Calculated properties

According to DFT (r2SCAN), AlZr in contact with a-ZrO₂ (remark: a learned potential made the glass; this method failed a lab check: effective work function on HfO₂) has an effective work function of 3.75 eV.

At the DFT (r2SCAN) level, Mn₃Co in contact with a-HfO₂ (remark: a learned potential made the glass; this method failed a lab check: effective work function on HfO₂) shows an effective work function of 4.15 eV.